First-principles data

| Formula | Symmetry | Case | Functional | Remark | Magnetization M [Bohr magnetons per atom] |
|---|---|---|---|---|---|
| MnNbAs2 | P-3m1 | +1% biaxial strain in the (0001) plane | PBEsol | - | 0.54 |
| HfVO₄ | P2₁ | FM state | TPSS | - | 0.17 |
| WCo₂ | P-3m1 | at the lattice parameters of WMo₂ | r²SCAN | - | 1.18 |
| La₂CoZn₈ | P4/mmm | - | PBE | - | 0.00 |
| Ag₂Co₃TaO₈ | C2/m | - | PBE+U | - | 0.00 |
| BaVO₃ | P1 | - | r²SCAN | - | 0.20 |
| LiCoF₄ | P2₁/c | - | PBE0 | not the ground state | 0.67 |
| CoTi | Pm-3m | at the lattice parameters of CoFe | PBE | doubtful | 0.33 |